With DFT (r2SCAN), we obtain for Ta4Nb2C5 (C2/m) a minimum distance between any two atoms of 2.133 Å.
With DFT (r2SCAN), we obtain for BaPtAuBi2 (P21/m) a minimum distance between any two atoms of 2.736 Å.
Calculations on intermetallic AuAg3 (C2/m, No. 12) with DFT (r2SCAN) yield a minimum distance between any two atoms of 2.886 Å.
Calculations on Ga2Al2AsSb3 (Cm) with hybrid DFT (HSE06) yield a minimum distance between any two atoms of 2.474 Å.
With DFT (r2SCAN), we obtain for Cd2Hg3STe4 (Cm, No. 8) a minimum distance between any two atoms of 2.546 Å.
With hybrid DFT (HSE06), we obtain for ZrS2 (zirconium disulfide) (P21/m, No. 11) a minimum distance between any two atoms of 2.533 Å.
Calculations on Rb5Cl4I (C2/m) with DFT (r2SCAN) yield a minimum distance between any two atoms of 3.276 Å.
With DFT (r2SCAN), we obtain for B3PAsSb (Cm, No. 8) a minimum distance between any two atoms of 1.954 Å.